Computed values

YPdPtAl (P-3m1) was studied in r²SCAN, where its interband part of Im ε(ω) at a photon energy of 0.5 eV equals 99, its interband part of Im ε(ω) at a photon energy of 0.75 eV equals 50, its interband part of Im ε(ω) at a photon energy of 1 eV equals 28, its interband part of Im ε(ω) at a photon energy of 1.25 eV equals 17, its interband part of Im ε(ω) at a photon energy of 1.5 eV equals 15 and its interband part of Im ε(ω) at a photon energy of 2 eV equals 8.5.
Within r²SCAN, Hf₄ZnGa₁₁ (P4mm, No. 99) is found to have an interband part of Im ε(ω) at a photon energy of 0.5 eV of 33, an interband part of Im ε(ω) at a photon energy of 0.75 eV of 26, an interband part of Im ε(ω) at a photon energy of 1 eV of 27, an interband part of Im ε(ω) at a photon energy of 1.25 eV of 31, an interband part of Im ε(ω) at a photon energy of 1.5 eV of 31 and an interband part of Im ε(ω) at a photon energy of 2 eV of 36.
Hf₄Ru₇Si₆ (Im3̄m, No. 229) was studied in r²SCAN, where its interband part of Im ε(ω) at a photon energy of 0.5 eV equals 43, its interband part of Im ε(ω) at a photon energy of 0.75 eV equals 49, its interband part of Im ε(ω) at a photon energy of 1 eV equals 21, its interband part of Im ε(ω) at a photon energy of 1.25 eV equals 18, its interband part of Im ε(ω) at a photon energy of 1.5 eV equals 16 and its interband part of Im ε(ω) at a photon energy of 2 eV equals 19.
Within r²SCAN, Ti₂SnS₄ (C2/m, No. 12) is found to have an interband part of Im ε(ω) at a photon energy of 3 eV of 6.6 and an interband part of Im ε(ω) at a photon energy of 5 eV of 11.
ZrPt₂Cu₂ (C2/m, No. 12) was studied in r²SCAN, where its interband part of Im ε(ω) at a photon energy of 0.5 eV equals 28, its interband part of Im ε(ω) at a photon energy of 0.75 eV equals 21, its interband part of Im ε(ω) at a photon energy of 1 eV equals 23, its interband part of Im ε(ω) at a photon energy of 1.25 eV equals 27, its interband part of Im ε(ω) at a photon energy of 1.5 eV equals 23 and its interband part of Im ε(ω) at a photon energy of 2 eV equals 21.
Within r2SCAN+rVV10, Y₈Sn₃SbTe₄ (R3̄m, No. 166) is found to have an interband part of Im ε(ω) at a photon energy of 0.5 eV of 1.7, an interband part of Im ε(ω) at a photon energy of 0.75 eV of 4.7, an interband part of Im ε(ω) at a photon energy of 1 eV of 8.3, an interband part of Im ε(ω) at a photon energy of 1.25 eV of 12, an interband part of Im ε(ω) at a photon energy of 1.5 eV of 13 and an interband part of Im ε(ω) at a photon energy of 2 eV of 11.
Within r²SCAN, InZr5S8 (C2/m) is found to have an interband part of Im ε(ω) at a photon energy of 3 eV of 7.0 and an interband part of Im ε(ω) at a photon energy of 5 eV of 7.0.
AgSnTe₂ (R3̄m, No. 166) was studied in r2SCAN+rVV10, where its interband part of Im ε(ω) at a photon energy of 3 eV equals 35 and its interband part of Im ε(ω) at a photon energy of 5 eV equals 3.7.
ScPdCuSn (F-43m) was studied in r²SCAN, where its interband part of Im ε(ω) at a photon energy of 3 eV equals 11 and its interband part of Im ε(ω) at a photon energy of 5 eV equals 12.
Within r²SCAN, TiBiSb (Fmmm, No. 69) is found to have an interband part of Im ε(ω) at a photon energy of 3 eV of 28 and an interband part of Im ε(ω) at a photon energy of 5 eV of 10.
TaP₄ (C2/c, No. 15) was studied in r²SCAN, where its interband part of Im ε(ω) at a photon energy of 3 eV equals 12 and its interband part of Im ε(ω) at a photon energy of 5 eV equals 14.
La₂YMgO (P4/mmm, No. 123) was studied in r2SCAN+rVV10, where its interband part of Im ε(ω) at a photon energy of 3 eV equals 6.6 and its interband part of Im ε(ω) at a photon energy of 5 eV equals 3.4.
Within r2SCAN+rVV10, La₆As₃P₂Te (C2/m, No. 12) is found to have an interband part of Im ε(ω) at a photon energy of 3 eV of 7.8 and an interband part of Im ε(ω) at a photon energy of 5 eV of 7.8.
CaCu₄Ag₈ (I4/mmm, No. 139) was studied in r²SCAN, where its interband part of Im ε(ω) at a photon energy of 3 eV equals 5.7 and its interband part of Im ε(ω) at a photon energy of 5 eV equals 3.6.
Within r²SCAN, Y₂Ni₂Rh₅Zn (P4/mbm, No. 127) is found to have an interband part of Im ε(ω) at a photon energy of 3 eV of 12 and an interband part of Im ε(ω) at a photon energy of 5 eV of 7.6.
Ba2Pd6InSi (R-3m) was studied in r²SCAN, where its interband part of Im ε(ω) at a photon energy of 3 eV equals 8.1 and its interband part of Im ε(ω) at a photon energy of 5 eV equals 4.1.
Within r²SCAN, Cu3Ga (I4/mmm) is found to have an interband part of Im ε(ω) at a photon energy of 3 eV of 10 and an interband part of Im ε(ω) at a photon energy of 5 eV of 8.0.
Within r²SCAN, Y2Ni4CuAs3 (P-4m2) is found to have an interband part of Im ε(ω) at a photon energy of 0.5 eV of 71, an interband part of Im ε(ω) at a photon energy of 0.75 eV of 39, an interband part of Im ε(ω) at a photon energy of 1 eV of 26, an interband part of Im ε(ω) at a photon energy of 1.25 eV of 22, an interband part of Im ε(ω) at a photon energy of 1.5 eV of 19 and an interband part of Im ε(ω) at a photon energy of 2 eV of 12.
La3Rh3Sn (Cmcm) was studied in r²SCAN, where its interband part of Im ε(ω) at a photon energy of 0.5 eV equals 68, its interband part of Im ε(ω) at a photon energy of 0.75 eV equals 36, its interband part of Im ε(ω) at a photon energy of 1 eV equals 26, its interband part of Im ε(ω) at a photon energy of 1.25 eV equals 24, its interband part of Im ε(ω) at a photon energy of 1.5 eV equals 21 and its interband part of Im ε(ω) at a photon energy of 2 eV equals 18.
Within r²SCAN, TbRe2SiC (Cmcm) is found to have an interband part of Im ε(ω) at a photon energy of 0.5 eV of 58, an interband part of Im ε(ω) at a photon energy of 0.75 eV of 48, an interband part of Im ε(ω) at a photon energy of 1 eV of 41, an interband part of Im ε(ω) at a photon energy of 1.25 eV of 33, an interband part of Im ε(ω) at a photon energy of 1.5 eV of 28 and an interband part of Im ε(ω) at a photon energy of 2 eV of 22.
ScCu4ZnAl2 (R-3m) was studied in r²SCAN, where its interband part of Im ε(ω) at a photon energy of 0.5 eV equals 77, its interband part of Im ε(ω) at a photon energy of 0.75 eV equals 40, its interband part of Im ε(ω) at a photon energy of 1 eV equals 22, its interband part of Im ε(ω) at a photon energy of 1.25 eV equals 19, its interband part of Im ε(ω) at a photon energy of 1.5 eV equals 15 and its interband part of Im ε(ω) at a photon energy of 2 eV equals 14.
Within r²SCAN, LaRh₂Ga₃ (Cmcm, No. 63) is found to have an interband part of Im ε(ω) at a photon energy of 3 eV of 9.9 and an interband part of Im ε(ω) at a photon energy of 5 eV of 8.4.
TaVC (P3m1) was studied in r²SCAN, where its interband part of Im ε(ω) at a photon energy of 3 eV equals 19 and its interband part of Im ε(ω) at a photon energy of 5 eV equals 11.
Within r²SCAN, Hf₃Au₄Ge₂ (P6̄2m, No. 189) is found to have an interband part of Im ε(ω) at a photon energy of 0.5 eV of 41, an interband part of Im ε(ω) at a photon energy of 0.75 eV of 23, an interband part of Im ε(ω) at a photon energy of 1 eV of 15, an interband part of Im ε(ω) at a photon energy of 1.25 eV of 17, an interband part of Im ε(ω) at a photon energy of 1.5 eV of 18 and an interband part of Im ε(ω) at a photon energy of 2 eV of 16.
Rh₂PtSb (P4/mmm, No. 123) was studied in r²SCAN, where its interband part of Im ε(ω) at a photon energy of 0.5 eV equals 9.8, its interband part of Im ε(ω) at a photon energy of 0.75 eV equals 18, its interband part of Im ε(ω) at a photon energy of 1 eV equals 28, its interband part of Im ε(ω) at a photon energy of 1.25 eV equals 25, its interband part of Im ε(ω) at a photon energy of 1.5 eV equals 32 and its interband part of Im ε(ω) at a photon energy of 2 eV equals 51.
Within r²SCAN, La₃Ag₂Au₉ (Immm, No. 71) is found to have an interband part of Im ε(ω) at a photon energy of 0.5 eV of 83, an interband part of Im ε(ω) at a photon energy of 0.75 eV of 56, an interband part of Im ε(ω) at a photon energy of 1 eV of 36, an interband part of Im ε(ω) at a photon energy of 1.25 eV of 28, an interband part of Im ε(ω) at a photon energy of 1.5 eV of 21 and an interband part of Im ε(ω) at a photon energy of 2 eV of 12.
Within r²SCAN, Y₃Mg₃Pt₂Au (P6̄2m, No. 189) is found to have an interband part of Im ε(ω) at a photon energy of 3 eV of 8.2 and an interband part of Im ε(ω) at a photon energy of 5 eV of 5.2.
Within r²SCAN, Ti6Sn2C (P-3m1) is found to have an interband part of Im ε(ω) at a photon energy of 0.5 eV of 85, an interband part of Im ε(ω) at a photon energy of 0.75 eV of 44, an interband part of Im ε(ω) at a photon energy of 1 eV of 39, an interband part of Im ε(ω) at a photon energy of 1.25 eV of 31, an interband part of Im ε(ω) at a photon energy of 1.5 eV of 21 and an interband part of Im ε(ω) at a photon energy of 2 eV of 14.
Within r2SCAN+rVV10, Zr₃SbS₈ (R3̄m, No. 166) is found to have an interband part of Im ε(ω) at a photon energy of 3 eV of 6.9 and an interband part of Im ε(ω) at a photon energy of 5 eV of 8.3.
Within r²SCAN, ScMgRh₂Ga₂ (P3̄m1, No. 164) is found to have an interband part of Im ε(ω) at a photon energy of 0.5 eV of 41, an interband part of Im ε(ω) at a photon energy of 0.75 eV of 26, an interband part of Im ε(ω) at a photon energy of 1 eV of 26, an interband part of Im ε(ω) at a photon energy of 1.25 eV of 37, an interband part of Im ε(ω) at a photon energy of 1.5 eV of 29 and an interband part of Im ε(ω) at a photon energy of 2 eV of 19.
BaCuZn₃ (Cmcm, No. 63) was studied in r²SCAN, where its interband part of Im ε(ω) at a photon energy of 0.5 eV equals 92, its interband part of Im ε(ω) at a photon energy of 0.75 eV equals 58, its interband part of Im ε(ω) at a photon energy of 1 eV equals 50, its interband part of Im ε(ω) at a photon energy of 1.25 eV equals 33, its interband part of Im ε(ω) at a photon energy of 1.5 eV equals 24 and its interband part of Im ε(ω) at a photon energy of 2 eV equals 17.
TaVPt₆ (P4/mmm, No. 123) was studied in r²SCAN, where its interband part of Im ε(ω) at a photon energy of 3 eV equals 32 and its interband part of Im ε(ω) at a photon energy of 5 eV equals 8.4.